formula; space group; method; density of electronic states g(E) within roughly 0.4 eV on either side of the Fermi level [states/eV per atom]
Pt5SSe8Te; #156; LDA; 0.296